Q: What does PET-OMat-S (machine-learned potential) give for CsFeF6 in R-3, no. 148?
A: The bulk modulus B0 is 12 GPa.

Q: What does PBEsol give for Fe3Pt12Cu in P4/mmm (remark: not the ground state)?
A: The bulk modulus B0 is 259 GPa.

Q: What does HSE06 give for TaCo4Si5 in P4/mmm, no. 123?
A: The bulk modulus B0 is 237 GPa.

Task: estimate the MACE-MPA-0 (machine-learned potential) result for Zr2Sn in P63/mmc, no. 194.
Answer: bulk modulus B0 121 GPa

Q: What does MACE-MPA-0 (machine-learned potential) give for Mn4Rh4Ir3RuSi4 in P-43m, no. 215?
A: The bulk modulus B0 is 231 GPa.

Task: estimate the r2SCAN result for V7AlN2 in Fm-3m.
Answer: bulk modulus B0 232 GPa

Task: estimate the r2SCAN result for Ta4CoRh in F-43m, no. 216 (remark: not the ground state; doubtful).
Answer: bulk modulus B0 179 GPa

Q: What does PET-OMat-S (machine-learned potential) give for AgCu4PdSn2 in Pmm2, no. 25?
A: The bulk modulus B0 is 103 GPa.

Task: estimate the r2SCAN result for SrCoAl2 in P21/m, no. 11.
Answer: bulk modulus B0 60 GPa

Q: What does PET-OMat-S (machine-learned potential) give for Ti3C2N in Immm, no. 71?
A: The bulk modulus B0 is 248 GPa.

When Li (bcc, Im-3m) is measured, the bulk modulus is 11.402 GPa (298 K, annealed).
Q: What does MACE-MPA-0 (machine-learned potential) give for hcp Li in P63/mmc?
A: The bulk modulus B0 is 15 GPa.

Task: estimate the r2SCAN result for Fe4Co5 in I4/mmm, no. 139.
Answer: bulk modulus B0 194 GPa

Q: What does SevenNet-0 (machine-learned potential) give for LiSc2OsO6 in P21/c?
A: The bulk modulus B0 is 86 GPa.

Q: What does r2SCAN give for NbGa in Pnma?
A: The bulk modulus B0 is 167 GPa.

Task: estimate the PBEsol result for Li3MgRu4Zn4 in Cm, no. 8.
Answer: bulk modulus B0 125 GPa

Task: estimate the MACE-MPA-0 (machine-learned potential) result for NaPbCoH6 in Cm, no. 8 (remark: doubtful: it relaxed to a cell whose proportions differ from the given one's by over 8%).
Answer: bulk modulus B0 19 GPa

Q: What does PET-OMat-S (machine-learned potential) give for Ta2Co2Ag in P4/mbm, no. 127?
A: The bulk modulus B0 is 187 GPa.

Q: What does Stillinger-Weber (force field) give for Zn4TeSSe2 in P1?
A: The bulk modulus B0 is 79 GPa.

Q: What does HSE06 give for Ru6CoSi7 in P4/mmm?
A: The bulk modulus B0 is 285 GPa.

Q: What does MACE-MPA-0 (machine-learned potential) give for ZrGeSiN4 in Imma, no. 74?
A: The bulk modulus B0 is 209 GPa.

Q: What does r2SCAN give for Al2STe2 in Imm2?
A: The bulk modulus B0 is 26 GPa.

Task: estimate the PET-OMat-S (machine-learned potential) result for Cs3K2AuBi2 in R-3m, no. 166.
Answer: bulk modulus B0 12 GPa

Task: estimate the MACE-MPA-0 (machine-learned potential) result for MgCdZn4O6 in P3, no. 143.
Answer: bulk modulus B0 115 GPa

Task: estimate the PET-OMat-S (machine-learned potential) result for Ba3PbS4 in P4/mmm, no. 123.
Answer: bulk modulus B0 43 GPa